With hybrid DFT (HSE06), we obtain for double perovskite Sr2NdBiO6(11-3) surface (O (out of 3 O) termination above 2 O (out of 3 O) and O, from the bulk band edges) (remark: 4f levels left out) an electron affinity of 3.1 eV.